MgCd4Zn3Se8 (P3m1)
functional: HSE
calculated Eg^dir: 1.706 eV

2H-YCuO2 (P63/mmc), -1.2% biaxial strain in the (10-10) plane
functional: G0W0+BSE
lowest direct exciton binding energy: 0.956 eV
E_opt (first bright exciton): 3.610 eV
n at 589 nm including e–h interaction: 2.316

Fe-Co-Ga compound Fe₂Co₃Ga (No. 164), (0001) in-plane biaxial strain of +2%
functional: r²SCAN
density of states within about 0.4 eV of the Fermi energy: 0.308 states/eV per atom
spin polarization P close to the Fermi level: 3.96 %
largest local spin magnetic moment μ_spin: 2.994 Bohr magnetons

N2O (Pnma), +3.38% shear strain between [001] and [100]
functional: DD-r²SCANH
calculated Eg: 10.86 eV

Ti2InAl (P4/mmm), +1.6% biaxial strain in the (100) plane, other dimensions held
functional: MACE-MPA-0 (machine-learned potential)
strain energy per atom: 6.982 meV per atom
mean biaxial stress (tension positive): 3.812 GPa

Ti3TaTl2C2 (P3m1)
functional: HSE
formation energy from the elements: -0.65 eV atom⁻¹

Ag₂FeCuSb₂O₈ (No. 81)
functional: r²SCAN
average volume per atom: 14.9 Å^3/atom

GeCO₄ (No. 82)
functional: mBJ
remark: doubtful
mh* (harmonic average over directions): 3.640 m_e

Sn₂BiSbTe₅ (No. 36)
functional: GGA-PBEsol
average volume per atom: 33.9 Å^3/atom

Cd₆S₃Se₂Te (No. 160)
functional: MACE-MPA-0 (machine-learned potential)
lowest optical-branch frequency at the BZ center (negative for an imaginary mode): 20.63 cm^-1

LaNi4Si (Cmmm)
functional: GGA-PBEsol
density of states within about 0.2 eV of the Fermi energy: 0.622 states/eV per atom

SrPbHfNbO₆ (No. 129), at the lattice parameters of BaPbHfNbO₆
functional: GGA-PBEsol
density of states within about 0.4 eV of the Fermi energy: 0.356 states/eV per atom

Pt₃PdS₈ (platinum palladium sulfide) (No. 166)
functional: rev-vdW-DF2
mh* (harmonic average over directions): 1.824 m_e

Ta-Mo-Ni-Ga compound TaMoNiGa₅ (No. 25)
functional: DFT-LDA
density of states within about 0.2 eV of the Fermi energy: 0.461 states/eV per atom

Sr₄Ni₅Pd₃Sn₂Ge₆ (No. 42), at the lattice parameters of Sr₄Pd₃Au₅Sn₂Ge₆
functional: HSE
calculated Eg: 0.00 eV

Pb₂TiSnO₆ (lead titanium tin oxide) (No. 25), at the lattice parameters of Ba₂TiSnO₆
functional: LAK
calculated Eg: 3.00 eV

simple hexagonal germanium
functional: GGA-PBEsol
density of states within about 0.2 eV of the Fermi energy: 0.402 states/eV per atom
mean Fermi speed: 15.25 10⁵ m/s

BeCdSnO4 (P-42c)
functional: r²SCAN
conduction-band effective mass: 0.28 m_e

Li₂EuSmSi₃ (lithium europium samarium silicide) (No. 63)
functional: PBE+U
lattice constant a: 4.407 Å
unit-cell parameter b: 18.82 Å
cell parameter along the c axis: 6.823 Å

Cr₄MoN₃ (chromium molybdenum nitride) (No. 194)
functional: GGA-PBEsol
average volume per atom: 9.7 Å^3/atom

Ti₂PtNiGe₂ (titanium platinum nickel germanide) (No. 160)
functional: GGA-PBEsol
Debye temperature ΘD from the average sound velocity: 386.1 K

CsTlRuF₆ (cesium thallium ruthenium fluoride) (No. 216)
functional: DFT-LDA
magnetic moment: 0.22 μB per atom

Nb-Pd-In-Ga compound Nb₂Pd₄InGa (No. 47), shear strain of +4.5% between the [001] and [100] directions
functional: DFT-LDA
density of states within about 0.2 eV of the Fermi energy: 0.660 states/eV per atom

CsPbSb (P63mc)
functional: GGA-PBEsol
bulk modulus B: 20 GPa